| compound | case | method | remark | result |
|---|---|---|---|---|
| SiMe3(NMe2) adsorbed on 4H-SiC(0001), with one H on each top Si atom | molecular adsorption, coverage 1.02 nm⁻² | r2SCAN+rVV10 | - | deformation energy of the surface 0.00 eV; deformation energy of the adsorbate 0.00 eV; interaction energy of the deformed adsorbate and surface -0.40 eV; nonlocal dispersion term of the adsorption energy -0.34 eV |
| trimethyl(pyrrolidino)silane adsorbed on Si(100)-(2×1), with one Cl on each dimer atom | molecular adsorption, coverage 0.85 nm⁻² | r2SCAN+rVV10 | - | deformation energy of the surface 0.00 eV; deformation energy of the adsorbate 0.01 eV; interaction energy of the deformed adsorbate and surface -0.53 eV; nonlocal dispersion term of the adsorption energy -0.37 eV |
| COS on the bare tungsten (110) surface | molecular adsorption, coverage 0.88 nm⁻² | r2SCAN+rVV10 | at best metastable, as a reacted form is lower in r2SCAN+rVV10 | deformation energy of the surface 0.32 eV; deformation energy of the adsorbate 4.94 eV; interaction energy of the deformed adsorbate and surface -8.41 eV; nonlocal dispersion term of the adsorption energy -0.39 eV; zero-point energy change on adsorption -0.01 eV; highest harmonic wavenumber of the adsorbate 996 cm-1 |
| O2 adsorbed on bare TiN(100) | coverage 0.86 per nm², intact | r2SCAN+rVV10 | - | deformation energy of the surface 1.28 eV; deformation energy of the adsorbate 1.07 eV; interaction energy of the deformed adsorbate and surface -5.56 eV; nonlocal dispersion term of the adsorption energy -0.14 eV; zero-point energy change on adsorption 0.06 eV; highest harmonic wavenumber of the adsorbate 888 cm-1 |
| MeSH adsorbed on amorphous Al2O3 with 7.2 OH per nm² | molecular adsorption, coverage 0.90 nm⁻² | r2SCAN+rVV10 | one small patch, and a learned potential made the glass; the surface is metastable, as it has a lower form | deformation energy of the surface 0.29 eV; deformation energy of the adsorbate 0.01 eV; interaction energy of the deformed adsorbate and surface -1.10 eV; nonlocal dispersion term of the adsorption energy -0.22 eV; zero-point energy change on adsorption 0.06 eV; highest harmonic wavenumber of the adsorbate 3149 cm-1 |
| SiMe4 adsorbed on bare Cu2O(111) | molecular adsorption, coverage 0.81 nm⁻² | r2SCAN+rVV10 | - | deformation energy of the surface 0.24 eV; deformation energy of the adsorbate 0.11 eV; interaction energy of the deformed adsorbate and surface -1.16 eV; nonlocal dispersion term of the adsorption energy -0.37 eV |
| N₂ adsorbed on OH-terminated amorphous SiO₂ (4.1 OH nm⁻²) | molecular adsorption, coverage 0.69 nm⁻² | r2SCAN+rVV10 | one small patch, and a learned potential made the glass; the surface is metastable, as it has a lower form | deformation energy of the surface 0.00 eV; deformation energy of the adsorbate 0.00 eV; interaction energy of the deformed adsorbate and surface -0.23 eV; nonlocal dispersion term of the adsorption energy -0.11 eV; zero-point energy change on adsorption 0.03 eV; highest harmonic wavenumber of the adsorbate 2434 cm-1 |
| Hf(OiPr)4 adsorbed on β-Si3N4(0001) with 6.0 NH2 and 6.0 NH per nm² | molecular adsorption, coverage 0.67 nm⁻² | r2SCAN+rVV10 | - | deformation energy of the surface 0.32 eV; deformation energy of the adsorbate 0.58 eV; interaction energy of the deformed adsorbate and surface -2.35 eV; nonlocal dispersion term of the adsorption energy -0.81 eV |
| AlCl₃ on the Ge(100)-(2×1):H surface, one H on every dimer atom | molecular adsorption, coverage 0.78 nm⁻² | r2SCAN+rVV10 | - | deformation energy of the surface 0.14 eV; deformation energy of the adsorbate 0.26 eV; interaction energy of the deformed adsorbate and surface -1.27 eV; nonlocal dispersion term of the adsorption energy -0.32 eV; zero-point energy change on adsorption 0.02 eV; highest harmonic wavenumber of the adsorbate 581 cm-1 |
| H2O2 adsorbed on fluorinated monoclinic HfO2(-111), with 18.3 F per nm² | coverage 0.76 per nm², intact | r2SCAN+rVV10 | the surface is metastable, as it has a lower form; a bond of the surface opens | deformation energy of the surface 0.49 eV; deformation energy of the adsorbate 0.04 eV; interaction energy of the deformed adsorbate and surface -1.65 eV; nonlocal dispersion term of the adsorption energy -0.22 eV; zero-point energy change on adsorption 0.08 eV; highest harmonic wavenumber of the adsorbate 3719 cm-1 |
| NF₃ adsorbed on bare θ-TaN(0001), ending in Ta | molecular adsorption, coverage 1.12 nm⁻² | r2SCAN+rVV10 | the surface is metastable, as it has a lower form; at best metastable, as a reacted form is lower in r2SCAN+rVV10 | deformation energy of the surface 0.04 eV; deformation energy of the adsorbate 0.02 eV; interaction energy of the deformed adsorbate and surface -0.61 eV; nonlocal dispersion term of the adsorption energy -0.24 eV; zero-point energy change on adsorption 0.00 eV; highest harmonic wavenumber of the adsorbate 777 cm-1 |
| tetrakis(dimethylamido)hafnium adsorbed on bare Mo(110) | molecular adsorption, coverage 0.89 nm⁻² | r2SCAN+rVV10 | - | deformation energy of the surface 0.39 eV; deformation energy of the adsorbate 1.46 eV; interaction energy of the deformed adsorbate and surface -5.52 eV; nonlocal dispersion term of the adsorption energy -1.36 eV |